TiVCo in Amm2, #38 by r2SCAN => interband ε2 (0.5 eV) 92, interband ε2 (0.75 eV) 65, interband ε2 (1 eV) 58, interband ε2 (1.25 eV) 50, interband ε2 (1.5 eV) 42, interband ε2 (2 eV) 31
C$_{7}$H$_{6}$BrN$_{5}$ in P$\bar{1}$, #2 by r²SCAN+rVV10 => volume 11.0 Å³/atom